Compound, Space group, Case, Method, Remark, Result, experimental value
monoclinic Ag₂BaF₈Ir, "P2/m, no. 10", -, r2SCAN, -, DOS within ~0.4 eV of EF 0.404 states/eV per atom; spin polarization P close to the Fermi level -52.63 %; max. atomic spin moment ms 0.599 μB, -
monoclinic Ca₄Cu₂OS₅, "C2/m, no. 12", -, SOGGA, -, DOS within ~0.4 eV of EF 0.111 states/eV per atom, -
FeAu9Cu2, P4/mmm, on the lattice of FePt9Cu2, PBEsol, -, DOS within ~0.4 eV of EF 0.532 states/eV per atom; spin polarization P close to the Fermi level -56.05 %; max. atomic spin moment ms 2.873 μB, -
monoclinic GaO₄Ru, "P2₁/c, no. 14", -, PBEsol, -, DOS within ~0.4 eV of EF 0.572 states/eV per atom; spin polarization P close to the Fermi level -8.69 %; max. atomic spin moment ms 0.427 μB, -
E-phase NiSiTi, -, +2% [100] uniaxial strain, OFR2, -, DOS within ~0.4 eV of EF 0.520 states/eV per atom, -
monoclinic C₃Ge₂Sn₇, "Cm, no. 8", -, r2SCAN+rVV10, -, DOS within ~0.4 eV of EF 0.275 states/eV per atom, -
tetragonal MnNiZn₆, "I4/mmm, no. 139", -, PBEsol, -, DOS within ~0.4 eV of EF 0.393 states/eV per atom; max. atomic spin moment ms 2.538 μB, -
orthorhombic Ca₂Cr₃Ni₃P₆Sr, "F222, no. 22", at 9 gigapascals, LDA, -, DOS within ~0.4 eV of EF 0.596 states/eV per atom, -
cubic Mo₂O₄Zn, "Fd3̄m, no. 227", +0.75% [110] uniaxial strain, r2SCAN, -, DOS within ~0.4 eV of EF 0.494 states/eV per atom; total energy per atom referenced to zero strain 0.165 meV per atom; applied uniaxial stress (σ > 0 for tension) 0.665 GPa, -
monoclinic S₈Sn₂TaZr, "P2/m, no. 10", -1.2% (100) biaxial strain, rev-vdW-DF2, -, DOS within ~0.4 eV of EF 0.224 states/eV per atom; total energy per atom referenced to zero strain 1.836 meV per atom; avg. in-plane stress (+ = tension) -1.014 GPa, -
hexagonal C₂GaW₃, "P6₃/mmc, no. 194", at 12 gigapascals, OFR2, -, DOS within ~0.4 eV of EF 0.594 states/eV per atom, -
tetragonal Ga₅RuU, "P4/mmm, no. 123", -, LDA, -, DOS within ~0.4 eV of EF 0.889 states/eV per atom; max. atomic spin moment ms 1.441 μB, -
triclinic C₁₀H₆Br₂AgAt₄N₂, "P1̄, no. 2", at 1 gigapascals, rVV10, "doubtful: the average over energy may be far from the value at the Fermi level itself, and can even change the other way", DOS within ~0.4 eV of EF 0.186 states/eV per atom, -
CoCu4Al7, Cmm2, -, r2SCAN, -, DOS within ~0.4 eV of EF 0.370 states/eV per atom, -
monoclinic NbS₄Te₄W₃, "Pm, no. 6", -, SOGGA, -, DOS within ~0.4 eV of EF 0.308 states/eV per atom, -
trigonal CrN₄TiW₂, "P3m1, no. 156", "P3m1 chemical order, 14% hetero-pairs", r2SCAN, -, DOS within ~0.4 eV of EF 0.522 states/eV per atom; energy per atom referenced to the P3m1-ordered phase with 9% unlike pairs -42.29 meV per atom, -
monoclinic Re₂S₇TeTi₂, "Pm, no. 6", -, HSE06+D3(BJ), -, DOS within ~0.4 eV of EF 0.203 states/eV per atom, -
trigonal Ba₃O₉Ru₂Sc, "P3̄m1, no. 164", -, TM, -, DOS within ~0.4 eV of EF 0.491 states/eV per atom; max. atomic spin moment ms 1.324 μB, -
Cu4As6N12O, I-43m, -, PBEsol, -, DOS within ~0.4 eV of EF 0.593 states/eV per atom; spin polarization P close to the Fermi level -20.04 %; max. atomic spin moment ms 0.336 μB, -
tetragonal C₄MoV₃, "I4/mmm, no. 139", -, N12, -, DOS within ~0.4 eV of EF 0.616 states/eV per atom, -
W2RuPt9, P4/mmm, -, PBEsol+SOC, -, DOS within ~0.4 eV of EF 1.137 states/eV per atom, -
tetragonal Fe₄NbTi₆W, "I4/mmm, no. 139", -, PBEsol, -, DOS within ~0.4 eV of EF 0.715 states/eV per atom, -
monoclinic AlAu₈Zn₂, "C2/m, no. 12", -, PBEsol, -, DOS within ~0.4 eV of EF 0.269 states/eV per atom, -
cubic NpSn₃, "Pm3̄m, no. 221", "+4.5% equibiaxial strain in (001), other strain components zero", PBEsol, -, DOS within ~0.4 eV of EF 1.799 states/eV per atom; max. atomic spin moment ms 3.917 μB; total energy per atom referenced to zero strain 44.75 meV per atom; avg. in-plane stress (+ = tension) 5.885 GPa, unstrained NpSn3 (Pm-3m): ordered moment = 0.28 μB (for Np)
Zr2MnCu, Immm, +1.5% biaxial strain in the (001) plane, optB88-vdW, -, DOS within ~0.4 eV of EF 0.908 states/eV per atom, -
hexagonal N₂Sc₃Sn, "P6₃/mmc, no. 194", -, optB88-vdW, -, DOS within ~0.4 eV of EF 0.261 states/eV per atom, -
V6CrGe, P-3, -, r2SCAN, -, DOS within ~0.4 eV of EF 0.991 states/eV per atom; E − E(Pm3̄ ordering) -7.994 meV per atom, -
monoclinic Al₇Nb₂Ni₂Ta, "Cm, no. 8", at 4 gigapascals, LDA+SOC, -, DOS within ~0.4 eV of EF 0.598 states/eV per atom, -
trigonal Pt₃S₃SeTe₂, "P3m1, no. 156", "P3m1 chemical order, 17% hetero-pairs", OFR2, -, DOS within ~0.4 eV of EF 0.278 states/eV per atom, -
monoclinic Ag₃Au₈, "C2/m, no. 12", -1.5% (001) biaxial strain, HSE06, -, DOS within ~0.4 eV of EF 0.226 states/eV per atom, -
orthorhombic GeMn₂Pd₄Si, "Amm2, no. 38", magnetic ordering: ferromagnetic, MS-B86bl, -, DOS within ~0.4 eV of EF 0.340 states/eV per atom; spin polarization P close to the Fermi level -10.16 %; max. atomic spin moment ms 4.033 μB, -
orthorhombic CuFeSi, "Cmcm, no. 63", at 4 gigapascals, PBEsol, -, DOS within ~0.4 eV of EF 0.548 states/eV per atom; max. atomic spin moment ms 1.443 μB, -